First-principles data

SnZrO4 (C2/c) by r²SCAN => mean on-site force constant Φii of Zr 309 N/m, mean on-site force constant Φii of Sn 417 N/m, mean on-site force constant Φii of O 224 N/m
Tm2Sn2O7 (Fd-3m) by r²SCAN => ΔEf -2.88 eV per atom